Calculated properties

In_Hf near the a-HfO2/a-In3GaZn2O8 interface, a-HfO2 side, 5.6 Å from interface 2, site with 6 O nearest neighbors by HISS (remark: one site in one model; a metastable level in HSE06; involves a charge at which the stack's own anions bond to each other; the same calculation in HSE06 missed its lab check) → thermodynamic transition level ε(+1/0) relative to the valence band maximum of amorphous In3GaZn2O8 1.87 eV